Simulation summary

We ran DFT-HSE06 on vacant O site near the junction of SiO2 with the (110) surface of Si (2-coordinated site (all Si) in amorphous SiO2, 5.5 Å away from interface 2) (remark: one site in one model; one charge is only metastable; not converged with the cell's size; this method missed its lab check) and found that its transition level above valence band of Si (+2/+1) is -0.27 eV, its transition level below conduction band of Si (+2/+1) is 1.40 eV, its transition level above valence band of amorphous SiO2 (+2/+1) is 3.32 eV, its transition level below conduction band of amorphous SiO2 (+2/+1) is 4.15 eV, its transition level above valence band of Si (+2/0) is -0.85 eV and its transition level below conduction band of Si (+2/0) is 1.98 eV.
When an O vacancy near the interface of HfO2/SiO2 on the Si(001) substrate (0.1 Å into the amorphous HfO2 from interface 2, the first interface of SiO2 with HfO2, at a site bonded to 2 Hf + 1 Si) is calculated with DFT-r2SCAN (remark: one site in one model; one charge is only metastable; the glass itself may hold the carrier; a nearby site is lower; a lower state of another sort isn't counted; the defect moves or rebonds away from this site; not converged with the cell's size; the same calculation in HSE06 missed its lab check), the transition level above valence band of Si (+1/0) is -0.55 eV.
When an O vacancy with added F near the interface of Si4O5N2 on Si(001) (0.3 Å into the amorphous Si4O5N2 from interface 1) is calculated with TASK (remark: one site in one model; one charge is only metastable; its depth differs with its charge; the same calculation in HSE06 missed its lab check), the transition level above valence band of Si (+1/0) is -0.10 eV.